Simulation summary

The reaction Ru(EtCp)* + H2 → RuH* + EtCpH on methylated amorphous SiO2 (a model of SiOCH), with 2.8 Si-CH3 and 1.4 OH per nm², carrying the product of O-H* + Ru(EtCp)2 → O-Ru(EtCp)* + EtCpH (1.45 nm² cell, gas at 10 Pa) was studied in transition-state theory on rev-vdW-DF2//r²SCAN+rVV10 (remark: not checked against measurements; one patch of a glass that a learned potential made; the precursor's own reaction is doubtful; the slab may have a lower form), where its Arrhenius activation energy of desorption of the gaseous product (250 °C) equals 2.08 eV and its log10 of the rate constant of desorption of the gaseous product in s⁻¹ (250 °C) equals -1.0.